Calculated properties

Q: What does LDA give for TiP₂O₆F₂ [P3̄]?
A: The shear modulus (Hill average) is 30.24 GPa, the Young's modulus (Hill average) is 73.78 GPa, the elastic constant C11 is 109.8 GPa, the elastic constant C12 is -8.49 GPa and the elastic constant C13 is 34.97 GPa.

Q: What does EAM (force field) give for CuAl₄ [R3̄m]?
A: The shear modulus (Hill average) is 31.67 GPa, the Young's modulus (Hill average) is 84.64 GPa, the elastic constant C11 is 143.8 GPa, the elastic constant C12 is 72.03 GPa, the elastic constant C13 is 60.39 GPa and the elastic constant C33 is 111.5 GPa.

Q: What does PBEsol give for RbLiZrF6 [P312]?
A: The shear modulus (Hill average) is 11.12 GPa, the Young's modulus (Hill average) is 28.98 GPa, the elastic constant C11 is 45.48 GPa, the elastic constant C12 is 20.64 GPa and the elastic constant C13 is 14.97 GPa.

Task: estimate the PET-OMat-S (machine-learned potential) result for ZrIrAuZn [I4̄m2].
Answer: shear modulus (Hill average) 42.89 GPa, Young's modulus (Hill average) 118.0 GPa, elastic constant C11 174.9 GPa, elastic constant C12 152.8 GPa, elastic constant C13 133.2 GPa and elastic constant C33 250.1 GPa

Task: estimate the rVV10 result for InGe₂SbSe₅ [P3m1].
Answer: shear modulus (Hill average) 14.63 GPa, Young's modulus (Hill average) 38.60 GPa, elastic constant C11 71.78 GPa, elastic constant C12 31.05 GPa, elastic constant C13 24.01 GPa and elastic constant C33 38.20 GPa

Q: What does PET-OMat-S (machine-learned potential) give for AgInSiSe4 [I-4]?
A: The shear modulus (Hill average) is 16.26 GPa, the Young's modulus (Hill average) is 40.61 GPa, the elastic constant C11 is 41.96 GPa, the elastic constant C12 is 19.41 GPa, the elastic constant C13 is 20.28 GPa and the elastic constant C33 is 38.72 GPa.

Task: estimate the PET-OMAD-S (machine-learned potential) result for Cs₂ZrBr₃Cl₃ [P1].
Answer: shear modulus (Hill average) 5.30 GPa, Young's modulus (Hill average) 13.76 GPa, highest zone-centre vibration of the computed cell 295.4 cm⁻¹, energy of mixing from Cs2ZrCl6 and Cs2ZrBr6 in the P-3m1 structure 2.972 meV/atom, Poisson's ratio (Hill average) 0.299 and longitudinal speed of sound in a polycrystal 2.153 km/s

Task: estimate the PET-OMat-S (machine-learned potential) result for BaCaZnSb2 [Cmc21].
Answer: shear modulus (Hill average) 21.01 GPa, Young's modulus (Hill average) 52.20 GPa, Poisson's ratio (Hill average) 0.242, longitudinal speed of sound in a polycrystal 3.506 km/s, transverse speed of sound in a polycrystal 2.046 km/s and elastic Debye temperature 212.4 K